Calculated properties

* Ge hopping along Si¹⁺-O-Si³⁺ at a Si(111)/SiO2 interface, model A (across 4: Si-O-Si 124°) at -5.0% strain: PET-MAD (a learned potential) ΔEf referenced to the same atom in the Si crystal 1.64 eV, hop reaction energy (EFS − EIS) 0.708 eV